At the PET-OMat-S (machine-learned potential) level, CoRu<sub>4</sub>V<sub>5</sub> (No. 123) ((001) biaxial strain, ε<sub>∥</sub> = -2.25%, ε<sub>⊥</sub> = 0) shows a strain energy of 21.26 meV per atom and an avg. in-plane stress (+ = tension) of -12.09 GPa.